Computed values

With r2SCAN, we obtain for Y₂FeCo₃Si₄ (C222) a bulk resistivity at room temperature of 13.6 μΩ·cm.
Calculations on DyNiSi (Pnma) with r2SCAN yield a bulk resistivity at room temperature of 49.5 μΩ·cm.
With r2SCAN, we obtain for MgRhGe (P4/nmm) a bulk resistivity at room temperature of 25.4 μΩ·cm.
Calculations on L10 PtHg with r2SCAN yield a bulk resistivity at room temperature of 4.5 μΩ·cm.
With r2SCAN, we obtain for Ti6ReN4 (I4/mmm) a bulk resistivity at room temperature of 30.5 μΩ·cm.
Calculations on LiTi₃N₄ (Pm-3m) with PBEsol yield a bulk resistivity at room temperature of 20.0 μΩ·cm.
With r2SCAN, we obtain for CaCu₉Zn₄ (I4/mcm) a bulk resistivity at room temperature of 11.2 μΩ·cm.
With r2SCAN, we obtain for half-Heusler MgCuSb (F-43m) a bulk resistivity at room temperature of 25.9 μΩ·cm.
With r2SCAN, we obtain for NiBe4Zn (F-43m) a bulk resistivity at room temperature of 10.5 μΩ·cm.
With r2SCAN, we obtain for Sc₇ZrO₄ (P1) a bulk resistivity at room temperature of 78.7 μΩ·cm.
Calculations on YCuZn₄ (P-6m2) with r2SCAN yield a bulk resistivity at room temperature of 15.9 μΩ·cm.
Calculations on CaCu5-type YCu5 (P6/mmm) with PBEsol yield a bulk resistivity at room temperature of 9.5 μΩ·cm.
With r2SCAN, we obtain for RbAg₂Au₃ (P6/mmm) a bulk resistivity at room temperature of 14.4 μΩ·cm.
With PBEsol, we obtain for NiCuAl₃ (Cmcm) a bulk resistivity at room temperature of 7.2 μΩ·cm.
With r2SCAN, we obtain for LaN₂ (C2/c) a bulk resistivity at room temperature of 24.4 μΩ·cm.
Calculations on Sc₃Al₈Ge (Pmmm) with r2SCAN yield a bulk resistivity at room temperature of 12.2 μΩ·cm.
With r2SCAN, we obtain for AcH₂ (Fm-3m) a bulk resistivity at room temperature of 20.0 μΩ·cm.
Calculations on Sc₂AsSe (R-3m) with PBEsol yield a bulk resistivity at room temperature of 17.8 μΩ·cm.
With r2SCAN, we obtain for Rb₂Ag₅Au₅ (Pmmm) a bulk resistivity at room temperature of 10.9 μΩ·cm.
Calculations on Pd₅CuZn₃ (I4mm) with PBEsol yield a bulk resistivity at room temperature of 3.8 μΩ·cm.
With PBEsol, we obtain for Ti₂AlC MAX phase a bulk resistivity at room temperature of 11.2 μΩ·cm. In the lab, it shows a resistivity of 22.6 μΩ cm (298 K, electrical conductivity).
Calculations on MgHfIr2 (Fm-3m) with r2SCAN yield a bulk resistivity at room temperature of 9.8 μΩ·cm.
With r2SCAN, we obtain for HfNb7Mo4 (P-3m1) a bulk resistivity at room temperature of 23.4 μΩ·cm.
With PBEsol, we obtain for CaPt2AuB (P4mm) a bulk resistivity at room temperature of 7.4 μΩ·cm.
With r2SCAN, we obtain for LiMgZr₄N₆ (Pmmm) a bulk resistivity at room temperature of 43.4 μΩ·cm.
With PBEsol, we obtain for CaMgNi₂H₆ (Fm-3m) a bulk resistivity at room temperature of 6.0 μΩ·cm.
With r2SCAN, we obtain for ThCoGe₃ (I4mm) a bulk resistivity at room temperature of 24.4 μΩ·cm.
With PBEsol, we obtain for Ca₃MgPd₂Ag (Cmcm) a bulk resistivity at room temperature of 14.5 μΩ·cm.
With r2SCAN, we obtain for HfBeC (P63/mmc) a bulk resistivity at room temperature of 7.4 μΩ·cm.
Calculations on V4C3 (R-3m) with PBEsol yield a bulk resistivity at room temperature of 29.4 μΩ·cm.
With r2SCAN, we obtain for Sc5ZrN6 (C2/m) a bulk resistivity at room temperature of 11.5 μΩ·cm.
Calculations on Hf₃CuBe₂Ge₃ (P-62m) with r2SCAN yield a bulk resistivity at room temperature of 20.2 μΩ·cm.